Simulation summary

BiScO₃ (space group R3c)
functional: r2SCAN
bulk modulus: 84 GPa

GaAlN₂ (space group F-43m)
functional: r2SCAN
bulk modulus: 204 GPa

ZrNF (space group R-3m)
functional: r2SCAN+rVV10
bulk modulus: 193 GPa

Mn3Fe2Si3 (space group P63/mcm)
functional: r2SCAN
bulk modulus: 161 GPa

Pd₃Bi₄ (space group C2/m)
functional: r2SCAN
bulk modulus: 85 GPa

CoMn₂O₆ (space group P-31m)
functional: r2SCAN+U+rVV10
bulk modulus: 76 GPa

MgGeP₂ (space group I-42d)
functional: r2SCAN+rVV10
bulk modulus: 73 GPa

BaSrTaNbO7 (space group Cm)
functional: r2SCAN
bulk modulus: 123 GPa

Zn₆SnO₈ (space group Fm-3m)
functional: r2SCAN
bulk modulus: 159 GPa

Zr₃N₂ (space group R-3c)
functional: r2SCAN
bulk modulus: 206 GPa

Y₂V₂Si₃O₁₂ (space group C2/c)
functional: r2SCAN+U+rVV10
bulk modulus: 143 GPa

Ca₂ScO₃ (space group Immm)
functional: r2SCAN
bulk modulus: 138 GPa